DFT results

Neutral H in an interstitial position (H(i)) in AuNbS3 (gold niobium sulfide) (#63) (30-atom cell) was studied in r2SCAN meta-GGA, where its mean density of states in a window of roughly ±0.4 eV centred on EF equals 0.170 states/eV per atom.
The neutral Ga vacancy (V(Ga)) (site 1 of 5) in Ga5AlP5As (#156) (48-atom cell, from the pure elements) was studied in r2SCAN meta-GGA, where its E_f equals 4.52 eV.
The neutral Sr vacancy (V(Sr)) in intermetallic SrMg2In6 (#71) (36-atom cell) was studied in DFT (PBEsol), where its mean density of states in a window of roughly ±0.4 eV centred on EF equals 0.386 states/eV per atom.
The (010) surface of MgHgZnS3 (Imm2) (8.0 Å film) was studied in HSEsol, where its calculated lowest direct bandgap equals 2.484 eV.
Within GAM, Nb10C7 (niobium carbide) (#12) (remark: doubtful: it includes the strain energy of another functional's geometry) is found to have a formation energy per atom of -0.13 eV per atom.
ordered ZrIn0.5Al0.5(110) surface (#47) (10.0 Å film) was studied in HSE06 hybrid DFT, where its calculated E_gap equals 0.00 eV.
Within r2SCAN meta-GGA, AuAgIn2Te4 (Fmm2) is found to have a cell volume per atom of 33.7 Å3/atom.
Within BEEF-vdW, Se substituting for Te (3-fold site) in Sb4Te3 (R-3m) (1 in 12) is found to have an energy of substitution of -0.15 eV.